With r2SCAN+rVV10, we obtain for Hf3Te2 [No. 139] (non-spin-polarized) an enthalpy of formation of -0.71 eV/atom.

With HSE06, we obtain for BaSrCaMoO6 [No. 216] a theoretical band gap Eg of 3.45 eV.

With r2SCAN, we obtain for the (102) surface of MgZnSn2As4 [No. 82] a surface energy γ of 0.69 J/m^2.

Calculations on ReNi [No. 221] with r2SCAN yield an enthalpy of formation of 0.35 eV/atom.

With r2SCAN, we obtain for the (112) surface of TaNiP [No. 62] (non-spin-polarized) an E_vac − EF of 4.61 eV.

Calculations on EuRuIn5 [No. 123] with r2SCAN yield an energy cost of the most favourable interchange of two atoms of different species of 2.35 eV.

With r2SCAN+rVV10, against HSE06's band edges, we obtain for H_i in BiSbTe3 [No. 10] a trap depth of the deepest defect level, relative to the nearest band edge of 0.14 eV, a donor level below the CBM of 0.14 eV, a defect acceptor level above the valence band edge of 0.50 eV and a ΔE_form(H_i, q = +1) at the VBM of 1.28 eV.

With r2SCAN+rVV10, we obtain for SrCuGa [No. 198] a volume of 23.2 Å3/atom.

Calculations on H_i in NiPt3Si4 [No. 11] with LDA yield a binding energy of a single interstitial H atom of -0.93 eV, a relaxation volume Ω_rel of an interstitial hydrogen atom of 3.9 Å3 and a net cell magnetic moment change ΔM for one added H atom of 0.00 Bohr magnetons.

With r2SCAN+rVV10, we obtain for the (10-12) surface of La3CuGeSe7 [No. 173] (remark: may be polar) a surface energy γ of 0.76 J/m^2.

Calculations on Ca16SnSi7O32 [P1] (no spin) with r2SCAN yield a volume of 12.5 Å3/atom.

With HSE06, we obtain for Cu2BeGeTe4 [I-4] a magnetic moment per atom of 0.00 μB/atom.

With G0W0 from r2SCAN, we obtain for ZnGeTeO6 [No. 149] (start: r²SCAN) a minimum over k of Ec(k) − Ev(k) in r2SCAN-based G0W0 of 4.74 eV and a lowest direct bandgap relative to the fundamental bandgap (one-shot GW from r2SCAN) of 0.12 eV.

Calculations on neutral Vac_N in YThN2 [No. 123] (N-rich conditions) with r2SCAN yield a defect formation energy of 4.24 eV.

With r2SCAN, we obtain for La2MgSi2 [No. 127] a density of 4.66 g/cm³, a signed distance to the hull of all other phases (positive above) of -53 meV atom⁻¹, a cohesive energy (E_coh) of 4.51 eV/atom and a N(EF) of 0.37 per eV per atom.

Calculations on Mg2HgCdS4 [No. 121] with r2SCAN yield a r2SCAN electronic dielectric constant of 5.01.